At the r2SCAN+rVV10 level, KZnAuSe₂ (potassium zinc gold selenide) in Cmme shows a volume of 26.0 Å³ per atom.

According to r2SCAN, Sr₂GaGe₆ (strontium gallium germanide) in C2/m has a volume of 23.0 Å³ per atom.

At the r2SCAN level, K₆Zn₃F₁₄ (potassium zinc fluoride) in P3 shows a volume of 17.6 Å³ per atom.

At the r2SCAN+U level, Na3Zn2NiF9 in P-3m1 shows a volume of 12.5 Å³ per atom.

At the r2SCAN level, La₂ScRh₄P₃ (lanthanum scandium rhodium phosphide) in P4̄m2 shows a volume of 17.7 Å³ per atom.

According to r2SCAN+rVV10, Cs₂Cu₂Te₃ (cesium copper telluride) in P1̄ has a volume of 32.2 Å³ per atom.

At the r2SCAN level, LiRu2Ga3 in Cmmm shows a volume of 13.7 Å³ per atom.

At the r2SCAN level, Ta₃SiN₄ in Pm3̄m shows a volume of 10.6 Å³ per atom.

According to r2SCAN, Ca₃Zn₂Sn intermetallic in Cmmm has a volume of 25.8 Å³ per atom.

At the r2SCAN level, Ca3Cd4ZnO8 in C2/m shows a volume of 12.9 Å³ per atom.

According to r2SCAN, TiPdP in P-62m has a volume of 14.4 Å³ per atom.

At the r2SCAN+rVV10 level, Ba₄Bi₂P (barium bismuth phosphide) in C2/m shows a volume of 40.0 Å³ per atom.